First-principles data

When aqueous [Cu(NO3)(OH)(H2O)4] (octahedral, doublet, ligand bound by 1 O; ligand, in any protonation state: nitrate) is calculated with ωB97M-V/SMD//B3LYP-D4 with no outer waters, the IAO charge on Cu is 1.41 e, the IAO charge on the NO3 ligand is -0.83 e, the mean net charge per inner-sphere water molecule in the intrinsic atomic orbital basis is 0.04 e, the IAO charge on the hydroxide ligand is -0.76 e, the most positive H atomic charge (IAO) is 0.432 e and the spin population ρs(Cu) is 0.76.
When the [Cu(NH3)(H2O)5]³⁺ complex in water (octahedral, triplet) is calculated with ωB97M-V/SMD//B3LYP-D4 with no outer waters, the IAO charge on Cu is 1.74 e, the intrinsic atomic orbital charge on the ammonia ligand is 0.40 e, the mean net charge per inner-sphere water molecule in the intrinsic atomic orbital basis is 0.17 e, the most positive H atomic charge (IAO) is 0.457 e and the spin population ρs(Cu) is 1.07.